Calculated properties

According to HSE03, MoCoNi2Si5 (I-4m2) has a density of states within about 0.4 eV of the Fermi energy of 0.315 states/eV per atom. According to PBEsol+U+SOC, a C_N center in UNCl (P4/nmm, #129) (site fraction 1/8) (remark: doubtful) has a density of states within about 0.4 eV of the Fermi energy of 0.071 states/eV per atom. According to HSE06, the (111) surface of Mg2Sc6O (Fm-3m) (15.6 Å film) (remark: doubtful: it includes the strain energy of another functional's geometry) has a specific surface energy of 1.21 J/m². According to optB86b-vdW, a Pb_Ag center (site 2 of 4) in Cu2Ag7 (P-3m1, #164) (site fraction 1/28) has a density of states within about 0.4 eV of the Fermi energy of 0.293 states/eV per atom.